## Bi₅Ir₂O₁₂ (space group C2/m)
DFT-PBEsol results
mass density: 9.88 g cm⁻³
energy above the convex hull of competing phases: 29 meV per atom
N(EF): 0.31 per eV per atom

## Li₃CuV₄O₁₂ (space group C2)
DFT (r2SCAN) results
mass density: 3.44 g cm⁻³
energy above the convex hull of competing phases: 23 meV per atom
cohesive energy (E_coh): 5.43 eV atom⁻¹